Simulation summary

With PBEsol on r2SCAN+rVV10 geometries, we obtain for perovskite SrTiO3 ((111) film clamped to the lattice of BaSnO3, space group Cc, pseudocubic axes a ≤ b ≤ c) (remark: not checked against measurements) a mean Born effective charge of O along a of -2.72 e, a mean Born effective charge of O along b of -2.76 e and a mean Born effective charge of O along c of -2.77 e.